First-principles data

| compound | case | functional | result |
|---|---|---|---|
| gaseous SnH3(OiPr)⁻ | doublet, anion of: trihydrido(isopropoxo)tin | ωB97X-D3(BJ) | shortest center-to-ligand Sn-H distance 1.744 angstrom; largest Sn–H separation between centre and ligand 1.853 angstrom; Sn–O interatomic distance 2.169 angstrom; minimum H-Sn-H angle 97 degrees; θ_max(H–Sn–H) 104 degrees; H-Sn-O bond angle (min.) 90 degrees |
| gaseous SnH2(PMe3)⁻ | doublet, in loosely held pieces, anion of: dihydrido(trimethylphosphine)tin | ωB97X-D3(BJ) | shortest Sn–H interatomic distance 1.798 angstrom; Sn–P interatomic distance 5.120 angstrom |